K2TlRuCl6 (P-1), 99Ru Mössbauer parameters; r²SCAN+rVV10; ruthenium isomer shift referenced to metallic ruthenium -0.67 mm/s; quadrupole coupling eQV_zz at the Ru site -1.61 mm/s; electric field gradient Vzz at Ru -20.8 ×10²¹ V/m²; Ru-site field-gradient asymmetry parameter 0.20
Ca2ZnRuO6 (C2/m), 99Ru Mössbauer parameters; r2SCAN; ruthenium isomer shift referenced to metallic ruthenium 0.29 mm/s; quadrupole coupling eQV_zz at the Ru site -0.23 mm/s; electric field gradient Vzz at Ru -3.03 ×10²¹ V/m²; Ru-site field-gradient asymmetry parameter 0.29
BiScRuO6 (P-31c), 99Ru Mössbauer parameters; r2SCAN; ruthenium isomer shift referenced to metallic ruthenium 0.10 mm/s; quadrupole coupling eQV_zz at the Ru site -0.04 mm/s; electric field gradient Vzz at Ru -0.54 ×10²¹ V/m²; Ru-site field-gradient asymmetry parameter 0.00
ScRuSbO6 (P4_2nm), 99Ru Mössbauer parameters; r2SCAN; ruthenium isomer shift referenced to metallic ruthenium -0.27 mm/s; quadrupole coupling eQV_zz at the Ru site 1.38 mm/s; electric field gradient Vzz at Ru 17.8 ×10²¹ V/m²; Ru-site field-gradient asymmetry parameter 0.19
ScRuPdAl (Pmmm), 99Ru Mössbauer parameters; r2SCAN; ruthenium isomer shift referenced to metallic ruthenium -0.40 mm/s; quadrupole coupling eQV_zz at the Ru site 0.59 mm/s; electric field gradient Vzz at Ru 7.59 ×10²¹ V/m²; Ru-site field-gradient asymmetry parameter 0.27
La5Ru2Sn (I4/mcm), 99Ru Mössbauer parameters; r2SCAN; ruthenium isomer shift referenced to metallic ruthenium 0.21 mm/s; quadrupole coupling eQV_zz at the Ru site -0.16 mm/s; electric field gradient Vzz at Ru -2.11 ×10²¹ V/m²; Ru-site field-gradient asymmetry parameter 0.42
MoRu3 (P6_3/mmc), 99Ru Mössbauer parameters; r2SCAN; ruthenium isomer shift referenced to metallic ruthenium 0.06 mm/s; quadrupole coupling eQV_zz at the Ru site -0.15 mm/s; electric field gradient Vzz at Ru -1.89 ×10²¹ V/m²; Ru-site field-gradient asymmetry parameter 0.27
FeGaRuO6 (P-31c), 99Ru Mössbauer parameters; r2SCAN; ruthenium isomer shift referenced to metallic ruthenium 0.26 mm/s; quadrupole coupling eQV_zz at the Ru site 0.56 mm/s; electric field gradient Vzz at Ru 7.20 ×10²¹ V/m²; Ru-site field-gradient asymmetry parameter 0.00